Calculations on monoclinic NpSi₂ (neptunium disilicide) in C2/c (+3.6% [010] uniaxial strain) with DFT (PBEsol) yield a longest distance from Np to its first shell of neighbours of 3.078 Å and a mean transverse strain of -0.579 %.